DFT results

At the hybrid DFT (HSE06) level, 2H delafossite AgAlO2 (+1.2% (11-20) biaxial strain) shows a strain normal to the (11-20) plane of -0.567 %.
According to hybrid DFT (HSE06), anti-La2O3-type Mg3N2 (-1.5% (11-20) biaxial strain) has a strain normal to the (11-20) plane of 1.070 %.
At the DFT (r2SCAN) level, TiCo2Si6 (P-3m1) (-2% (11-20) biaxial strain) shows a strain normal to the (11-20) plane of 1.672 %.